DFT results

Y2LuP3 in P-3m1 was studied in r²SCAN, where its E_f equals -1.84 eV atom⁻¹.
Within r2SCAN+rVV10, La3I7 in P-3 is found to have an E_f of -1.61 eV atom⁻¹.
Within r2SCAN+rVV10, Cs3SbBr6 in R-3 is found to have an E_f of -1.51 eV atom⁻¹.
Within HSEsol, copper tungsten selenide in I-42m is found to have an E_f of -0.38 eV atom⁻¹.
YLuN2 in R-3m was studied in r²SCAN, where its E_f equals -2.00 eV atom⁻¹.
GaNi4Li in Amm2 was studied in PBE, where its E_f equals -0.18 eV atom⁻¹.
Ru3Co3Ca2B4 in Imm2 was studied in r²SCAN, where its E_f equals -0.24 eV atom⁻¹.
Within r²SCAN, Co2AuBe2 in I4/mmm is found to have an E_f of -0.10 eV atom⁻¹.